Simulation summary

transition-state theory on rev-vdW-DF2//r2SCAN+rVV10 (no better than guessing on published processes) run on adsorbate-free Cu(111) against model SiOCH (methylated a-SiO2, 2.8 Si-bound CH3 and 1.4 OH per square nanometre), initial uptake of RuO4 after the inhibitor pyridine (100 Pa; a full layer wherever it stays), precursor partial pressure 10 Pa (remark: this method missed its lab check on sticking probabilities; first steps on ideal surfaces, not a film's selectivity; one patch of a glass that a learned potential made; the slab may have a lower form; this approach missed its lab check on selectivity; uptake on Cu(111) is rough; uptake on SiOCH may be too low) finished: log10 of the uptake rate on Cu(111) over that on SiOCH (150 °C) = 13.8, log10 of the uptake rate on Cu(111) over that on SiOCH (250 °C) = 11.9, log10 of the uptake rate on Cu(111) over that on SiOCH (350 °C) = 10.6